Simulation summary

KPuSn2Cl8 in P-1 by r2SCAN+rVV10 => net magnetization 0.4 μB/atom
YCo3B2 in P6/mmm by DFT (r2SCAN) => resistivity–mean free path product along the worst axis 42.2 ×10⁻¹⁶ Ω m²